First-principles data

Q: What does r²SCAN give for the (010) surface of LaIrAl (Pnma) (8.5 Å film)?
A: The electronic DOS in a window of about ±0.2 eV centered on the Fermi energy is 0.572 states/eV per atom.

Task: estimate the PET-MAD-S 1.6 (machine-learned potential) result for Sc6Sb5Te(010) (C2/m, no. 12) (6.2 Å thick film).
Answer: surface energy σ 1.28 J/m^2